DFT results

r2SCAN+rVV10 predicts that Sr11GaBi6Sb3 [Iba2] has a mass density of 6.01 g/cm³, an energy above the lowest-energy combination of other phases of -25 meV/atom and a crystal binding energy relative to isolated atoms of 3.42 eV/atom. r2SCAN+U gives SnV4O9 [P4/n] a mass density of 4.49 g/cm³. derived from AMSET without the carriers' screening of phonons (r2SCAN's bands fitted to HSE06's, with spin-orbit coupling), and from the phonons' Boltzmann equation (r2SCAN) gives Cu2InBSe4 [I-4] a ZT_max (p-type, T = 600 K, κ_ph scaled from 300 K) of 0.54. r2SCAN meta-GGA predicts that LiMgAlF6 [P42nm, tetragonal] has a bulk elastic modulus of 90 GPa. r2SCAN+rVV10 predicts that La2TiO5 [Pnma, orthorhombic] (temperature: 300) has a r2SCAN Boltzmann-transport lattice thermal conductivity κ_l along the best-conducting direction at 300 K of 4.46 W m-1 K-1, an average lattice thermal conductivity κ_L at 300 K without isotope scattering (Boltzmann transport equation, r2SCAN) of 2.83 W m-1 K-1, a four-phonon scattering rate of heat-carrying phonons normalized to their total rate at 300 K (Boltzmann equation, r2SCAN functional) of 15.4 %, a thermal-conductivity-weighted median phonon mean free path at 300 K from r2SCAN BTE calculations of 15.6 nm, a lattice thermal conductivity κ_a at 300 K from r2SCAN BTE calculations of 1.99 W m-1 K-1 and a component of the lattice thermal conductivity tensor along b at 300 K (DFT-r2SCAN, BTE) of 4.46 W m-1 K-1. r2SCAN meta-GGA predicts that beta-Ta2N(0001) has an E_vac − E_F of 4.8 eV. r2SCAN meta-GGA gives calcite-type GaBO3 [R-3c, rhombohedral] a magnetic moment of 0.0 μ_B/atom. r2SCAN meta-GGA predicts that NaTlMg6S8 [Fm-3m, cubic] (carriers: electrons, per-atom: 0.05) has a r2SCAN superconducting transition temperature at a doping of 0.05 electrons per atom of 4.5 K, a T_c (anisotropic, r2SCAN, 0.05 e⁻/atom doping) of 4.5 K, a λ (r2SCAN, electron doping of 0.05 e/atom) of 0.61 and an α²F-weighted log-average phonon energy from r2SCAN with 0.05 excess electrons per atom of 16.5 meV. r2SCAN meta-GGA gives Tl2Pb [P-3m1, trigonal] a mass density of 11.18 g/cm³, an energy above the lowest-energy combination of other phases of 8 meV/atom, a crystal binding energy relative to isolated atoms of 2.33 eV/atom and a D(E_F) of 0.44 per eV per atom. r2SCAN meta-GGA predicts that BaCu2O4 [Fmmm, orthorhombic] (temperature: 300) has a lattice thermal conductivity along the c axis at 300 K (BTE, r2SCAN) of 6.19 W m-1 K-1. r2SCAN meta-GGA gives K2TaNbO6 [R3m, rhombohedral] a G-modulus of 51 GPa and an E-modulus of 136 GPa. AMSET without the carriers' screening of phonons (r2SCAN's bands fitted to HSE06's, with spin-orbit coupling) gives BaSnGeSbAs [R3m] a ratio of POP to total scattering rate for electrons in the pristine crystal at T = 300 K of 90 %, a thermoelectric power factor (PF) anisotropy ratio, best/worst axis, with electron doping optimised for the best axis (AMSET, T = 300 K) of 11.3, an n-type PF_max at 300 K (AMSET, best axis) of 26.6 μW/(cm K²), a σ (AMSET, n_e = 10¹⁹ cm⁻³, T = 300 K) of 688 S/cm and an electron mobility at n = 10¹⁹ cm⁻³ and 300 K (AMSET) of 421 cm2/V·s.